Simulation summary

Within PBEsol, ordered Ba0.75Ca0.25Se in P4/mmm, tetragonal is found to have a hole mass (harmonic mean over directions) of 0.452 m_e, a shear modulus (Hill average) of 24.03 GPa, a Young's modulus (Hill average) of 60.52 GPa, an elastic constant C11 of 71.73 GPa and an elastic constant C12 of 39.13 GPa.